Computed values

With r²SCAN, we obtain for Ti5(CN2)N4 (R-3m, rhombohedral) a magnetic moment of 0.00 μB per atom.
Calculations on CrBe (P4/mmm, tetragonal) with GGA-PBE yield a magnetic moment of 0.00 μB per atom.
Calculations on RbCu2Si (Cmmm, orthorhombic) with r2SCAN+rVV10 yield a magnetic moment of 0.00 μB per atom.
With r2SCAN+rVV10, we obtain for BaPbTeO6 (P312, trigonal) a magnetic moment of 0.00 μB per atom.
With r²SCAN, we obtain for SmScO3 (R-3c, rhombohedral) (remark: 4f moments left out) a magnetic moment of 0.00 μB per atom.
Calculations on LiSbClF5 (P1, triclinic) with r2SCAN+rVV10 yield a magnetic moment of 0.00 μB per atom.
Calculations on InAlS3 (R3m, rhombohedral) with HSE06 yield a magnetic moment of 0.00 μB per atom.
Calculations on ThGeS (P4/nmm) with r²SCAN yield a magnetic moment of 0.00 μB per atom.
Calculations on ThNi2 (P6/mmm) with r2SCAN+rVV10 yield a magnetic moment of 0.00 μB per atom.
Calculations on BaScGe (I4/mmm, tetragonal) with GGA-PBE yield a magnetic moment of 0.00 μB per atom.
Calculations on Ni3CdN (Pm-3m) with GGA-PBE yield a magnetic moment of 0.00 μB per atom.
Calculations on CuGa2 (Fm-3m, cubic) with r²SCAN yield a magnetic moment of 0.00 μB per atom.